Simulation summary

Formula  Space group  Functional  Shortest Nb–S distance [angstrom]  Shortest Li–S distance [angstrom]  Shortest Tl–S distance [angstrom]
LiTl2NbS4  Fddd  r²SCAN+rVV10  2.27  2.47  3.20